We ran PET-OMAD-S (machine-learned potential) on ordered YSi$_{0.75}$Ge$_{1.25}$ in C2 and found that its bulk modulus B$_{0}$ is 79 GPa.
When ScFClI in R3m is calculated with rVV10, the bulk modulus B$_{0}$ is 37 GPa.
When intermetallic Mg$_{3}$Zr in P4/mmm is calculated with DFT (PBEsol), the bulk modulus B$_{0}$ is 53 GPa.
When NbAg$_{3}$Se$_{2}$Te$_{2}$ in Cmm2 is calculated with DFT (r2SCAN), the bulk modulus B$_{0}$ is 22 GPa.
We ran MACE-MPA-0 (machine-learned potential) on SbAuNiSn in P3m1 and found that its bulk modulus B$_{0}$ is 88 GPa.
When cesium potassium bromide (Cs$_{2}$KBr$_{3}$) in P$\bar{3}$m1 is calculated with DFT (PBEsol), the bulk modulus B$_{0}$ is 13 GPa.
We ran PET-OMat-S (machine-learned potential) on magnesium cadmium telluride (Mg$_{2}$Cd$_{5}$Te$_{7}$) in Imm2 and found that its bulk modulus B$_{0}$ is 35 GPa.
When HgSnCd$_{2}$S$_{2}$Te$_{2}$ in Cm is calculated with PET-OMat-S (machine-learned potential), the bulk modulus B$_{0}$ is 29 GPa.
We ran SevenNet-l3i5 (machine-learned potential) on Ba2LiAuO4 in P4/mmm and found that its bulk modulus B$_{0}$ is 70 GPa.
When yttrium tungsten fluoride (YWF$_{6}$) in Fm$\bar{3}$m is calculated with DFT (PBEsol), the bulk modulus B$_{0}$ is 93 GPa.
We ran SevenNet-l3i5 (machine-learned potential) on MgLaNi2P2 in P-3m1 and found that its bulk modulus B$_{0}$ is 129 GPa.
When GaB$_{2}$NP$_{2}$ in P3m1 is calculated with PET-OMAD-S (machine-learned potential), the bulk modulus B$_{0}$ is 160 GPa.
We ran DFT (PBEsol) on LaCo2GeP in I4mm and found that its bulk modulus B$_{0}$ is 125 GPa.
When TaPd2Al in P4/mmm is calculated with PET-OMat-S (machine-learned potential), the bulk modulus B$_{0}$ is 176 GPa.
We ran rVV10 on MoW$_{3}$S$_{7}$O in Pm and found that its bulk modulus B$_{0}$ is 60 GPa.
When Zn$_{4}$MgS$_{3}$Te$_{2}$ in I$\bar{4}$m2 is calculated with DFT (PBEsol), the bulk modulus B$_{0}$ is 61 GPa.
We ran DFT (r2SCAN) on niobium trialuminide in R$\bar{3}$m and found that its bulk modulus B$_{0}$ is 134 GPa.
We ran MACE-MPA-0+D3(BJ) (machine-learned potential) on AlLuIn$_{2}$Se$_{4}$S$_{2}$ in P1 and found that its bulk modulus B$_{0}$ is 66 GPa.
When half-Heusler BiPtSc is calculated with PET-OMAD-S (machine-learned potential), the bulk modulus B$_{0}$ is 104 GPa.
We ran DFT (r2SCAN) on intermetallic NiCo$_{2}$Pd in P4mm and found that its bulk modulus B$_{0}$ is 207 GPa.
We ran DFT (PBEsol) on Ti$_{2}$W$_{4}$C$_{3}$Si$_{3}$ in P3m1 and found that its bulk modulus B$_{0}$ is 250 GPa.
When intermetallic ZrAgIn in P6$_{3}$/mmc is calculated with hybrid DFT (HSE06), the bulk modulus B$_{0}$ is 102 GPa.
We ran SevenNet-0 (machine-learned potential) on intermetallic Ni$_{5}$In in P$\bar{6}$2m and found that its bulk modulus B$_{0}$ is 151 GPa.
We ran DFT (PBEsol) on LaPdGa in P-6m2 and found that its bulk modulus B$_{0}$ is 79 GPa.